Computed values

B6Mg4O12S (I-43m, cubic) by r2SCAN => phonon free energy F_ph(50 K) 110 meV atom⁻¹, phonon free energy F_ph(100 K) 110 meV atom⁻¹, phonon free energy F_ph(200 K) 106 meV atom⁻¹, phonon free energy F_ph(298 K) 97 meV atom⁻¹, phonon free energy F_ph(600 K) 43 meV atom⁻¹, phonon free energy F_ph(1000 K) -77 meV atom⁻¹
intermetallic YFe4Al8 (I4/mmm, tetragonal) by r2SCAN => phonon free energy F_ph(50 K) 46 meV atom⁻¹, phonon free energy F_ph(100 K) 45 meV atom⁻¹, phonon free energy F_ph(200 K) 34 meV atom⁻¹, phonon free energy F_ph(298 K) 15 meV atom⁻¹, phonon free energy F_ph(600 K) -87 meV atom⁻¹, phonon free energy F_ph(1000 K) -279 meV atom⁻¹
AlLiO10Si4 petalite by r2SCAN => phonon free energy F_ph(50 K) 100 meV atom⁻¹, phonon free energy F_ph(100 K) 99 meV atom⁻¹, phonon free energy F_ph(200 K) 92 meV atom⁻¹, phonon free energy F_ph(298 K) 80 meV atom⁻¹, phonon free energy F_ph(600 K) 13 meV atom⁻¹, phonon free energy F_ph(1000 K) -126 meV atom⁻¹
AlPO4·2H2O (P21/c, monoclinic) by r2SCAN => phonon free energy F_ph(50 K) 168 meV atom⁻¹, phonon free energy F_ph(100 K) 168 meV atom⁻¹, phonon free energy F_ph(200 K) 163 meV atom⁻¹, phonon free energy F_ph(298 K) 154 meV atom⁻¹, phonon free energy F_ph(600 K) 102 meV atom⁻¹, phonon free energy F_ph(1000 K) -11 meV atom⁻¹
AgNi2VS4 (P-42m) by r2SCAN => phonon free energy F_ph(50 K) 40 meV atom⁻¹, phonon free energy F_ph(100 K) 36 meV atom⁻¹, phonon free energy F_ph(200 K) 19 meV atom⁻¹, phonon free energy F_ph(298 K) -8 meV atom⁻¹, phonon free energy F_ph(600 K) -133 meV atom⁻¹, phonon free energy F_ph(1000 K) -356 meV atom⁻¹
SrLaNiO4 (strontium lanthanum nickel oxide) (Cmcm, orthorhombic) by r2SCAN+U => phonon free energy F_ph(50 K) 51 meV atom⁻¹, phonon free energy F_ph(100 K) 49 meV atom⁻¹, phonon free energy F_ph(200 K) 37 meV atom⁻¹, phonon free energy F_ph(298 K) 17 meV atom⁻¹, phonon free energy F_ph(600 K) -85 meV atom⁻¹, phonon free energy F_ph(1000 K) -277 meV atom⁻¹
CuAuIn2Te4 (copper gold indium telluride) (I-42m, tetragonal) by r2SCAN+rVV10 => phonon free energy F_ph(50 K) 18 meV atom⁻¹, phonon free energy F_ph(100 K) 10 meV atom⁻¹, phonon free energy F_ph(200 K) -22 meV atom⁻¹, phonon free energy F_ph(298 K) -64 meV atom⁻¹, phonon free energy F_ph(600 K) -239 meV atom⁻¹, phonon free energy F_ph(1000 K) -532 meV atom⁻¹
B2Cu2SSe3 (C2, monoclinic) by r2SCAN => phonon free energy F_ph(50 K) 51 meV atom⁻¹, phonon free energy F_ph(100 K) 49 meV atom⁻¹, phonon free energy F_ph(200 K) 36 meV atom⁻¹, phonon free energy F_ph(298 K) 13 meV atom⁻¹, phonon free energy F_ph(600 K) -93 meV atom⁻¹, phonon free energy F_ph(1000 K) -292 meV atom⁻¹
CO5Y2 (Cmcm, orthorhombic) by r2SCAN => phonon free energy F_ph(50 K) 88 meV atom⁻¹, phonon free energy F_ph(100 K) 87 meV atom⁻¹, phonon free energy F_ph(200 K) 79 meV atom⁻¹, phonon free energy F_ph(298 K) 64 meV atom⁻¹, phonon free energy F_ph(600 K) -15 meV atom⁻¹, phonon free energy F_ph(1000 K) -170 meV atom⁻¹
Cs4Pa3O10 (I4/mmm) by r2SCAN => phonon free energy F_ph(50 K) 40 meV atom⁻¹, phonon free energy F_ph(100 K) 37 meV atom⁻¹, phonon free energy F_ph(200 K) 19 meV atom⁻¹, phonon free energy F_ph(298 K) -7 meV atom⁻¹, phonon free energy F_ph(600 K) -131 meV atom⁻¹, phonon free energy F_ph(1000 K) -353 meV atom⁻¹
LaCuSeS (P21/c) by r2SCAN => phonon free energy F_ph(50 K) 27 meV atom⁻¹, phonon free energy F_ph(100 K) 22 meV atom⁻¹, phonon free energy F_ph(200 K) 0.0 meV atom⁻¹, phonon free energy F_ph(298 K) -34 meV atom⁻¹, phonon free energy F_ph(600 K) -179 meV atom⁻¹, phonon free energy F_ph(1000 K) -431 meV atom⁻¹
Rb3UF7 (rubidium uranium fluoride) (Cm, monoclinic) by r2SCAN+U => phonon free energy F_ph(50 K) 33 meV atom⁻¹, phonon free energy F_ph(100 K) 28 meV atom⁻¹, phonon free energy F_ph(200 K) 7 meV atom⁻¹, phonon free energy F_ph(298 K) -25 meV atom⁻¹, phonon free energy F_ph(600 K) -164 meV atom⁻¹, phonon free energy F_ph(1000 K) -407 meV atom⁻¹
La2BiNiO6 (lanthanum bismuth nickel oxide) (P21/c, monoclinic) by r2SCAN+U => phonon free energy F_ph(50 K) 47 meV atom⁻¹, phonon free energy F_ph(100 K) 44 meV atom⁻¹, phonon free energy F_ph(200 K) 31 meV atom⁻¹, phonon free energy F_ph(298 K) 8 meV atom⁻¹, phonon free energy F_ph(600 K) -101 meV atom⁻¹, phonon free energy F_ph(1000 K) -303 meV atom⁻¹
KW3Cl9 (potassium tungsten chloride) (P-31m, trigonal) by r2SCAN+U => phonon free energy F_ph(50 K) 31 meV atom⁻¹, phonon free energy F_ph(100 K) 26 meV atom⁻¹, phonon free energy F_ph(200 K) 5 meV atom⁻¹, phonon free energy F_ph(298 K) -27 meV atom⁻¹, phonon free energy F_ph(600 K) -167 meV atom⁻¹, phonon free energy F_ph(1000 K) -412 meV atom⁻¹
sillenite-type Bi12O20V by r2SCAN+U => phonon free energy F_ph(50 K) 48 meV atom⁻¹, phonon free energy F_ph(100 K) 44 meV atom⁻¹, phonon free energy F_ph(200 K) 27 meV atom⁻¹, phonon free energy F_ph(298 K) 1 meV atom⁻¹, phonon free energy F_ph(600 K) -117 meV atom⁻¹, phonon free energy F_ph(1000 K) -331 meV atom⁻¹